Calculations on an O atom (bonded to 1 In and 2 Zn; to 2 In and 2 Zn without the defect; 2.67 Å from the defect) at an O vacancy holding two H (charge 0; as two H on metals; the missing O was bonded to 3 In and 1 Zn; nearest metals Zn at 1.9 Å, In at 2.1 Å, In at 2.2 Å, In at 2.8 Å and In at 3.0 Å) in amorphous In-Zn oxide (In:Zn = 1:1) with HSE06 on r²SCAN geometries (remark: such values missed their lab check; a learned potential made the glass) yield a ¹⁷O quadrupolar coupling constant C_Q of 5.37 MHz. Calculations on an O atom (bonded to 1 In and 4 Zn at 2.02 to 2.28 Å) in amorphous In-Zn oxide (In:Zn = 1:5) (defect-free, quenched sample 5) with HSE06 on r²SCAN geometries (remark: such values missed their lab check; a learned potential made the glass; the sign means little, as η is near 1) yield a ¹⁷O quadrupolar coupling constant C_Q of -1.56 MHz. Calculations on an O atom (bonded to 2 Ga and 2 Zn; 3.70 Å from the defect) at an O vacancy (charge +2; the missing O was bonded to 1 Ga and 3 Zn; nearest metals Zn at 2.0 Å, Zn at 2.5 Å, Zn at 2.8 Å, Zn at 2.8 Å and Ga at 3.0 Å) in a-InGaZnO (In:Ga:Zn = 1:3:6) with r2SCAN meta-GGA (remark: such values missed their lab check; a learned potential made the glass; includes a lasting rearrangement of the glass) yield a ¹⁷O quadrupolar coupling constant C_Q of 1.06 MHz and an asymmetry parameter η of the electric field gradient tensor of 0.79. Calculations on an O atom (neighbours Ga at 1.86 Å (which has 4 O), Ga at 1.89 Å (3 O), Zn at 1.91 Å (3 O); 2.85 Å from the defect) at an O vacancy with one H 3.8 Å away (charge -1; as H on metal; the missing O was bonded to 2 Ga and 1 Zn; the metals nearest to the vacant site are Zn at 1.7 Å, Ga at 1.8 Å, Zn at 2.1 Å, Zn at 2.4 Å and Zn at 2.8 Å) in amorphous Ga-Zn oxide (Ga:Zn = 1:2) with LAK on r²SCAN geometries (remark: such values missed their lab check; a learned potential made the glass; metals trap two of the electrons, and in HSE06 such forms are almost never as stable as charge +1) yield a ¹⁷O quadrupolar coupling constant C_Q of 3.81 MHz and an asymmetry parameter η of the electric field gradient tensor of 0.71. Calculations on an O atom (bonded to 2 In and 1 Zn; 2.83 Å from the defect) at an O vacancy holding one H (charge -1; as H on metal; the missing O was bonded to 2 In, 1 Ga and 1 Zn; nearest metals In at 1.8 Å, Zn at 1.9 Å, Ga at 2.3 Å, In at 2.6 Å and Zn at 3.0 Å) in amorphous InGaZnO4 with HSE06 on r²SCAN geometries (remark: such values missed their lab check; a learned potential made the glass; it may ionize in a larger cell; metals trap two of the electrons, and in HSE06 such forms are almost never as stable as charge +1) yield a ¹⁷O quadrupolar coupling constant C_Q of 5.22 MHz. Calculations on an O atom (bonded to 1 Ga and 2 Zn; 3.54 Å from the defect) at interstitial H (charge -1; as a hydroxyl; nearest metals Ga at 2.4 Å, Ga at 2.6 Å, Zn at 2.7 Å, Ga at 2.8 Å and Ga at 2.8 Å) in amorphous gallium-zinc oxide (1:1 Ga:Zn) with HSE06 on r²SCAN geometries (remark: such values missed their lab check; a learned potential made the glass; metals trap two of the electrons) yield a ¹⁷O quadrupolar coupling constant C_Q of 5.30 MHz. Calculations on an O atom (bonded to 3 Ga and 1 Zn at 1.88 to 2.07 Å) in amorphous Ga-Zn oxide (Ga:Zn = 5:1) (defect-free, quenched sample 5) with r2SCAN meta-GGA (remark: such values missed their lab check; a learned potential made the glass) yield a ¹⁷O quadrupolar coupling constant C_Q of 2.31 MHz and an asymmetry parameter η of the electric field gradient tensor of 0.53. With HSE06 on r²SCAN geometries, we obtain for an O atom (bonded to 3 Ga; 2.55 Å from the defect) at an O vacancy (charge 0; the missing O was bonded to 4 Ga; nearest metals Ga at 2.0 Å, Ga at 2.1 Å, Ga at 2.3 Å, Ga at 2.3 Å and Ga at 3.1 Å) in amorphous Ga2O3 (remark: such values missed their lab check; a learned potential made the glass) a ¹⁷O quadrupolar coupling constant C_Q of 4.47 MHz. With HSE06 on r²SCAN geometries, we obtain for an O atom (bonded to 4 In at 2.10 to 2.30 Å) in amorphous form of In2O3 (pristine structure from quench run 6) (remark: such values missed their lab check; a learned potential made the glass) a ¹⁷O quadrupolar coupling constant C_Q of 2.65 MHz. Calculations on an O atom (bonded to 1 In, 1 Ga and 2 Zn; 3.38 Å from the defect) at an O vacancy holding one H (charge -1; as H on metal; the missing O was bonded to 4 Zn; nearest metals Zn at 1.8 Å, Zn at 1.9 Å, Zn at 2.1 Å, Zn at 2.1 Å and Ga at 3.5 Å) in a-InGaZnO (In:Ga:Zn = 5:1:6) with LAK on r²SCAN geometries (remark: such values missed their lab check; a learned potential made the glass; it may ionize in a larger cell; metals trap two of the electrons, and in HSE06 such forms are almost never as stable as charge +1) yield a ¹⁷O quadrupolar coupling constant C_Q of -1.38 MHz. Calculations on an O atom (bonded to 3 In and 1 Ga; 3.70 Å from the defect) at interstitial H (charge +1; as a hydroxyl; nearest metals Ga at 2.5 Å, In at 2.6 Å, Ga at 2.6 Å, In at 2.7 Å and In at 2.8 Å) in a-InGaZnO (In:Ga:Zn = 3:2:1) with LAK on r²SCAN geometries (remark: such values missed their lab check; a learned potential made the glass) yield a ¹⁷O quadrupolar coupling constant C_Q of -1.47 MHz. With HSE06 on r²SCAN geometries, we obtain for an O atom (bonded to 1 In, 1 Ga and 1 Zn; 2.57 Å from the defect) at an O vacancy holding two H (charge 0; as two H on metals; the missing O was bonded to 1 In, 1 Ga and 1 Zn; nearest metals Ga at 1.7 Å, Zn at 2.1 Å, In at 2.3 Å, Ga at 3.3 Å and Ga at 3.7 Å) in a-InGaZnO (In:Ga:Zn = 1:4:1) (remark: such values missed their lab check; a learned potential made the glass; the sign means little, as η is near 1) a ¹⁷O quadrupolar coupling constant C_Q of -4.45 MHz. Calculations on an O atom (bonded to 3 Ga; to 2 Ga without the defect; 3.86 Å from the defect) at interstitial H (charge -1; as H on metal; nearest metals Ga at 1.7 Å, In at 2.1 Å, Zn at 3.5 Å, Ga at 3.6 Å and Ga at 3.8 Å) in a-InGaZnO (In:Ga:Zn = 1:2:1) with HSE06 on r²SCAN geometries (remark: such values missed their lab check; a learned potential made the glass; usually not the lowest form at this charge; includes a lasting rearrangement of the glass) yield a ¹⁷O quadrupolar coupling constant C_Q of 5.77 MHz. Calculations on an O atom (bonded to 2 In and 2 Zn at 1.93 to 2.20 Å) in amorphous In-Ga-Zn oxide (In:Ga:Zn = 2:1:1) (defect-free, quenched sample 8) with HSE06 on r²SCAN geometries (remark: such values missed their lab check; a learned potential made the glass; the sign means little, as η is near 1) yield a ¹⁷O quadrupolar coupling constant C_Q of -0.71 MHz. Calculations on an O atom (neighbours Zn at 1.94 Å (which has 4 O), Zn at 1.95 Å (4 O), Zn at 1.97 Å (4 O), Zn at 2.09 Å (4 O); 2.63 Å from the defect) at interstitial H (charge -1; as H on metal; nearest metals Zn at 1.8 Å, Zn at 1.8 Å, Zn at 2.6 Å, Zn at 2.8 Å and Zn at 2.8 Å) in amorphous gallium-zinc oxide (1:5 Ga:Zn) with LAK on r²SCAN geometries (remark: such values missed their lab check; a learned potential made the glass; usually not the lowest form at this charge) yield a ¹⁷O quadrupolar coupling constant C_Q of 2.86 MHz and an asymmetry parameter η of the electric field gradient tensor of 0.46. Calculations on an O atom (bonded to 1 In, 2 Ga and 1 Zn; 3.03 Å from the defect) at an O vacancy holding one H (charge +1; as H on metal; the missing O was bonded to 3 In; nearest metals In at 2.1 Å, In at 2.2 Å, In at 2.6 Å, Ga at 2.7 Å and Ga at 3.2 Å) in a-InGaZnO (In:Ga:Zn = 2:1:3) with LAK on r²SCAN geometries (remark: such values missed their lab check; a learned potential made the glass) yield a ¹⁷O quadrupolar coupling constant C_Q of -1.93 MHz. With HSE06 on r²SCAN geometries, we obtain for an O atom (bonded to 2 In and 1 Ga at 1.83 to 2.17 Å) in amorphous indium-gallium oxide (3:1 In:Ga) (pristine structure from quench run 6) (remark: such values missed their lab check; a learned potential made the glass) a ¹⁷O quadrupolar coupling constant C_Q of 5.20 MHz. Calculations on an O atom (bonded to 3 Ga at 1.84 to 1.89 Å) (the 3rd highest in coupling of 3 such) in amorphous In-Ga oxide (In:Ga = 1:5) (defect-free, quenched sample 6) with HSE06 on r²SCAN geometries (remark: such values missed their lab check; a learned potential made the glass) yield a ¹⁷O quadrupolar coupling constant C_Q of 5.51 MHz. With HSE06 on r²SCAN geometries, we obtain for an O atom (bonded to 3 In and 1 Zn; 3.44 Å from the defect) at an O vacancy with one H 3.9 Å away (charge -1; as H on metal; the missing O was bonded to 2 In and 1 Zn; the metals nearest to the vacant site are Ga at 1.1 Å, Zn at 1.8 Å, Zn at 2.0 Å, In at 3.3 Å and Zn at 3.4 Å) in a-InGaZnO (In:Ga:Zn = 3:1:1) (remark: such values missed their lab check; a learned potential made the glass; it may ionize in a larger cell; metals trap two of the electrons, and in HSE06 such forms are almost never as stable as charge +1) a ¹⁷O quadrupolar coupling constant C_Q of -1.93 MHz. Calculations on an O atom (bonded to 2 Ga and 1 Zn; to 2 Ga without the defect; 3.61 Å from the defect) at an O vacancy holding two H (charge +2; as one H on metal and a hydroxyl; the missing O was bonded to 2 Ga and 1 Zn; nearest metals Ga at 1.8 Å, Ga at 1.9 Å, Zn at 3.2 Å, Ga at 3.4 Å and Ga at 3.5 Å) in amorphous gallium-zinc oxide (2:1 Ga:Zn) with LAK on r²SCAN geometries (remark: such values missed their lab check; a learned potential made the glass) yield a ¹⁷O quadrupolar coupling constant C_Q of 5.88 MHz. Calculations on an O atom (bonded to 2 In and 2 Zn; 2.88 Å from the defect) at an O vacancy holding one H (charge +1; as H on metal; the missing O was bonded to 3 In and 1 Zn; nearest metals In at 2.0 Å, Zn at 2.2 Å, In at 2.2 Å, In at 2.7 Å and Zn at 3.3 Å) in amorphous In-Zn oxide (In:Zn = 2:1) with LAK on r²SCAN geometries (remark: such values missed their lab check; a learned potential made the glass) yield a ¹⁷O quadrupolar coupling constant C_Q of 3.04 MHz. Calculations on an O atom (bonded to 1 Ga and 3 Zn; 3.17 Å from the defect) at an O vacancy (charge +2; the missing O was bonded to 1 Ga and 3 Zn; nearest metals Zn at 2.1 Å, Zn at 2.3 Å, Ga at 2.9 Å, Zn at 2.9 Å and Zn at 3.4 Å) in a-InGaZnO (In:Ga:Zn = 1:1:2) with LAK on r²SCAN geometries (remark: such values missed their lab check; a learned potential made the glass) yield a ¹⁷O quadrupolar coupling constant C_Q of 3.58 MHz. With HSE06 on r²SCAN geometries, we obtain for an O atom (bonded to 2 In and 1 Ga; 3.38 Å from the defect) at interstitial H (charge +1; as a hydroxyl; nearest metals Ga at 2.4 Å, In at 2.6 Å, Ga at 2.8 Å, Ga at 2.9 Å and In at 3.0 Å) in amorphous In-Ga oxide (In:Ga = 2:1) (remark: such values missed their lab check; a learned potential made the glass) a ¹⁷O quadrupolar coupling constant C_Q of 4.66 MHz. With LAK on r²SCAN geometries, we obtain for an O atom (bonded to 1 In, 1 Ga and 2 Zn; 3.05 Å from the defect) at an O vacancy (charge +2; the missing O was bonded to 1 In, 2 Ga and 1 Zn; nearest metals In at 2.0 Å, Ga at 2.3 Å, Zn at 2.4 Å, Ga at 2.4 Å and In at 2.7 Å) in a-InGaZnO (In:Ga:Zn = 1:3:2) (remark: such values missed their lab check; a learned potential made the glass; includes a lasting rearrangement of the glass) a ¹⁷O quadrupolar coupling constant C_Q of 2.86 MHz.